We ran r2SCAN meta-GGA on Hg₂Tl₄ClF₃ (C222, no. 21) (remark: doubtful: the cell and its end members may not have kept one structure) and found that its energy relative to the composition-weighted average of HgTl₂F₂ and HgTl₂Cl₂ in their I4/mmm forms is 36.70 meV per atom.
We ran vdW-DF-cx on Ti3MoAl2 (P-3m1) and found that its density of states within about 0.2 eV of the Fermi energy is 0.456 states/eV per atom.
When Y2ZrN3 (I4/mmm) is calculated with r2SCAN meta-GGA, the formation energy is -1.96 eV/atom.
We ran PET-OMat-S (machine-learned potential) on Mo₂GaC MAX phase (P6₃/mmc, no. 194) (remark: without LO-TO splitting) and found that its highest optical phonon frequency at Γ is 577 cm-1.
When KCuH₂ (C2/m, no. 12) (+3% uniaxial strain along [001]) is calculated with RS-DDH, the calculated band gap Eg is 2.93 eV.
When Ag₂HgGeSSe₃ (Cm, no. 8) (+1% biaxial strain in the (001) plane, other dimensions held) is calculated with DFT (PBEsol) (remark: without LO-TO splitting), the highest optical phonon frequency at Γ is 329 cm-1.
We ran HSE06 hybrid DFT on AgZn2BO4 (I-42m) and found that its mean atomic volume is 10.5 Å3/atom.
We ran DFT-LDA on IrCuAl₂ (Cmme, no. 67) and found that its mean atomic volume is 12.9 Å3/atom.
We ran DFT (PBEsol) on CaLiScIn (F-43m, no. 216) (on the lattice of CaMgScIn) (remark: without LO-TO splitting) and found that its highest optical phonon frequency at Γ is 276 cm-1.
We ran r2SCAN meta-GGA on Ga₂Te₃ (I4₁md, no. 109) (+1.5% biaxial strain in the (001) plane) and found that its mean atomic volume is 36.6 Å3/atom.
When Al₄N₃P (P3m1, no. 156) is calculated with MACE-MPA-0 (machine-learned potential) (remark: without LO-TO splitting), the highest optical phonon frequency at Γ is 747 cm-1.
We ran PET-MAD-S 1.6 (machine-learned potential) on RbLiGeF₆ (P312, no. 149) (+3.6% shear strain between [0001] and [1-100]) and found that its energy relative to the unstrained structure is 1.015 meV per atom and its shearing stress (τ) is 0.589 GPa.
We ran N12-SX on Ba3Sr3As2PBr3 (Cm) (+3.6% biaxial strain in the (010) plane) and found that its calculated band gap Eg is 2.03 eV.
We ran rVV10 on Sn₂O₃ (C2/m, no. 12) (+2% biaxial strain in the (001) plane, other dimensions held) and found that its calculated minimum direct energy gap is 1.608 eV.
When Ta₂Ru (I4/mcm, no. 140) is calculated with SCAN, the density of states within about 0.2 eV of the Fermi energy is 0.885 states/eV per atom.
We ran M08-HX on Ba₂AuN (R3m, no. 160) and found that its calculated minimum direct energy gap is 3.547 eV.